Calculated properties

Crystal & Method & Remark & Activation enthalpy at 298 K (one step, from separated reactants) [kJ/mol] & Gibbs energy of activation at 298 K and 1 bar (one step, from separated reactants) [kJ/mol] & Gibbs energy of activation at 500 K and 1 bar (one step, from separated reactants) [kJ/mol] & Gibbs energy of activation at 700 K and 1 bar (one step, from separated reactants) [kJ/mol] \\
\hline
the gas-phase reaction Mo(NtBu)2(NMe2)2 + H2 → Mo(NtBu)2H(NMe2) + HNMe2 & ωB97M-V//PBE0-D3(BJ) & not checked against measurements & 123.2 & 161 & 187 & 214 \\